Calculated properties

| Crystal | System | Method | Remark | Result |
|---|---|---|---|---|
| WSSe (Se-W-S upward) sliding atop WSSe (S-W-Se upward) from AbA BcB to AbA CaC stacking | biaxial strain of -4%, stacking sequence read from the bottom up, capital letters denote anions | optB86b-vdW | not checked against measurements; sensitive to the choice of valence shells | interlayer BE 25.53 meV Å⁻²; sliding energy barrier 11.48 meV per unit cell; area-normalized sliding barrier 1.377 meV Å⁻²; peak interlayer shear stress τ_max 387 MPa |
| 4L GaS (AbbA/BccB/CbbC/BaaB) | stacking sequence read from the bottom up, capital letters denote anions | DFT-LDA | not checked against measurements; the LDA lacks long-range dispersion | binding energy per interface between layers 8.46 meV Å⁻² |
| bilayer of GaSe-type GaInS2 (S-In-Ga-S from the bottom) on SnS2 sliding from AbC AbbA to AbC BccB stacking | stacking written from the bottom layer up, anion sites capitalized, lattice mismatch fully accommodated by strain | DFT-LDA | not checked against measurements; the LDA lacks long-range dispersion | interlayer binding energy (in AbC BccB stacking) 9.79 meV/Å² |
| bilayer of H-WSeTe (Se-W-Te from the bottom) on H-WSeTe (Te-W-Se from the bottom) sliding from AbA BcB to AbA CaC stacking | stacking sequence read from the bottom up, capital letters denote anions | rev-vdW-DF2 | not checked against measurements; sensitive to the choice of valence shells | interlayer BE 22.79 meV Å⁻²; sliding energy barrier 19.62 meV per unit cell; area-normalized sliding barrier 1.944 meV Å⁻²; peak interlayer shear stress τ_max 500 MPa |
| 5-layer WS₂ stack with AbA BcB CbC AcA CbC stacking | stacking sequence read from the bottom up, capital letters denote anions | rev-vdW-DF2 | not checked against measurements; this method probably binds layers somewhat too strongly | binding energy per interface between layers 22.63 meV Å⁻² |
| 5-monolayer WSe₂ film with AbA BaB AbA BaB AbA stacking order | stacking sequence read from the bottom up, capital letters denote anions | rev-vdW-DF2 | not checked against measurements; sensitive to the choice of valence shells | binding energy per interface between layers 23.11 meV Å⁻² |
| bilayer of GaSe-type Ga2SSe (S-Ga-Ga-Se from the bottom) on SnS2 sliding from AbC AccA to AbC BaaB stacking | stacking written from the bottom layer up, anion sites capitalized, lattice mismatch fully accommodated by strain | DFT-LDA | not checked against measurements; the LDA lacks long-range dispersion | interlayer binding energy (in AbC AccA stacking) 9.50 meV/Å² |
| parallel bilayer of CdI2-type ZnBr2 on PtSe2 sliding from AbC AbC to AbC BcA stacking | stacking written from the bottom layer up, anion sites capitalized, lattice mismatch fully accommodated by strain | optB86b-vdW | not checked against measurements; sensitive to the choice of valence shells | interlayer binding energy (in AbC BcA stacking) 18.68 meV/Å²; sliding barrier relative to AbC BcA stacking 15.07 meV per unit cell; sliding barrier per area (out of AbC BcA stacking) 1.258 meV/Å²; interlayer sliding barrier out of the AbC AbC stacking 14.09 meV per unit cell; peak interlayer shear stress (out of AbC BcA stacking) 286 MPa |
| an antiparallel bilayer of MgCl2 on ZrS2 sliding from AbC AcB to AbC BaC stacking | sites lettered from the bottom, anions in capitals, strained to a common lattice | rev-vdW-DF2 | not checked against measurements; this method probably binds layers somewhat too strongly | interlayer adhesion energy in AbC AcB stacking 14.63 meV Å⁻²; barrier height for sliding out of AbC AcB stacking 14.99 meV per unit cell; sliding energy barrier per unit area, starting from AbC AcB stacking 1.300 meV Å⁻²; barrier height for sliding out of AbC BaC stacking 6.74 meV per unit cell |
| bilayer of GaSe-type Ga2SeTe (Se-Ga-Ga-Te from the bottom) sliding from AbbA BaaB to AbbA CbbC stacking | stacking sequence read from the bottom up, capital letters denote anions | DFT-LDA | not checked against measurements; the LDA lacks long-range dispersion | interlayer binding energy (in AbbA CbbC stacking) 9.73 meV/Å² |
| bilayer of BiTeBr (Te-Bi-Br from the bottom) on BiTeBr (Br-Bi-Te from the bottom) sliding from AcB CaB to AcB AbC stacking | stacking sequence read from the bottom up, capital letters denote anions | DFT-LDA | not checked against measurements; the LDA lacks long-range dispersion | interlayer BE 13.62 meV Å⁻² |